First-principles data

Q: What does PBEsol+SOC give for a Ca-on-Mg substitution in MgCe$_{2}$Cu$_{2}$ (P4/mbm, tetragonal) (1/6 substitution) (remark: doubtful)?
A: The net μ$_{spin}$ per cell is 1.829 μ_B.

Task: estimate the DFT (r2SCAN) result for Hf$_{4}$ZnN$_{2}$ (P2$_{1}$/m, monoclinic).
Answer: lattice parameter a 3.303 angstrom, lattice parameter b 11.42 angstrom and cell parameter along the c axis 5.763 angstrom

Q: What does r2SCAN+D3(BJ)-ATM give for the (100) surface of HfGeO$_{4}$ (hafnium germanate) (P4/nbm, tetragonal) (thickness t = 12.7 Å)?
A: The electron affinity is 3.56 eV.

Q: What does DFT (LDA) give for a neutral missing Ni atom in Ni$_{2}$Si$_{3}$ (P6$_{3}$/mmc, hexagonal) (silicon-rich, 40 atoms/cell) (remark: doubtful: it includes the strain energy of another functional's geometry)?
A: The E$_{form}$ is 1.20 eV.

Q: What does DFT (r2SCAN) give for CuTeSe (P2$_{1}$3, cubic)?
A: The mean density of states in a window of roughly ±0.4 eV centred on E$_{F}$ is 0.616 states/eV per atom.

Q: What does LDA+U give for a neutral Ti antisite on the Te site in Na$_{2}$TiTeO$_{6}$ (R$\bar{3}$, rhombohedral) (supercell size: 40 atoms) (remark: doubtful: the moment doesn't fit the electron count, so bands are partly filled on this k-mesh)?
A: The net μ$_{spin}$ per cell is 1.322 μ_B and the maximum atom-resolved spin moment is 0.111 μ_B.

In the lab, YVO4 (I41/amd) shows an optical gap of 4.0 eV (approximate absorption edge).
Q: What does HSEsol give for scheelite-type YVO4 (I41/a)?
A: The calculated width of the largest electronic gap close to E$_{F}$ is 4.534 eV and the calculated ε(lowest unoccupied) − ε(highest occupied) is 4.534 eV.

Task: estimate the DFT-PBEsol result for an Al-on-Fe substitution in pyrite-type iron(II) fluoride (1/16 substitution).
Answer: net μ$_{spin}$ per cell 59 μ_B and maximum atom-resolved spin moment 3.531 μ_B

Task: estimate the vdW-DF-C09 result for CsK$_{2}$Cl$_{3}$(010) surface (Immm, orthorhombic) (thickness t = 9.8 Å) (remark: doubtful: it includes the strain energy of another functional's geometry).
Answer: surface formation energy 0.23 J/m2

Q: What does hybrid DFT (HSE06) give for IrCoGe$_{4}$ (P4/mmm, tetragonal) (remark: doubtful: it includes the strain energy of another functional's geometry)?
A: The ΔE$_{f}$ is -0.11 eV atom⁻¹.

Task: estimate the hybrid DFT (HSE06) result for Zr2Ge (I4/mcm).
Answer: calculated VBM–CBM gap 0.00 eV

Task: estimate the GAM result for TaWS$_{4}$ (R3m, rhombohedral).
Answer: mean density of states in a window of roughly ±0.4 eV centred on E$_{F}$ 0.342 states/eV per atom